DFT results

1. Pb3STeSe in C2/m, (100) plane strained biaxially by -1.2%: MACE-MPA-0 (machine-learned potential) energy relative to the unstrained cell 1.491 meV/atom, mean in-plane stress, positive in tension -0.645 GPa
2. stannite copper zinc silicon sulfide in I-42m, (110) plane strained biaxially by +0.8%: PET-OMat-S (machine-learned potential) energy relative to the unstrained cell 1.100 meV/atom, mean in-plane stress, positive in tension 1.175 GPa
3. MgAu2Ga in Fm-3m, +2.4% biaxial strain in the (001) plane, other dimensions held: DFT (PBEsol) (remark: doubtful) energy relative to the unstrained cell 10.84 meV/atom
4. Ca4Sn2S3O5 in Pm, (001) plane strained biaxially by -1%: DFT (PBEsol) energy relative to the unstrained cell 1.785 meV/atom, mean in-plane stress, positive in tension -1.508 GPa
5. V4GaS8 in F-43m, +0.75% biaxial strain in the (001) plane: PET-OMAD-S (machine-learned potential) energy relative to the unstrained cell 0.719 meV/atom, mean in-plane stress, positive in tension 0.927 GPa
6. tetragonal zinc phosphide, +2.4% axial strain along [001] at fixed cross-section: DFT (PBEsol) energy relative to the unstrained cell 3.240 meV/atom, uniaxial stress, positive in tension 2.841 GPa
7. TiNiCu2 in P2_1/m, biaxially strained by +1% in the (001) plane, cell otherwise fixed: PET-OMAD-S (machine-learned potential) energy relative to the unstrained cell 2.655 meV/atom, mean in-plane stress, positive in tension 3.410 GPa
8. Ru6In5Sn in Cmmm, (001) plane strained biaxially by -1%: MACE-MPA-0 (machine-learned potential) energy relative to the unstrained cell 2.551 meV/atom, mean in-plane stress, positive in tension -2.430 GPa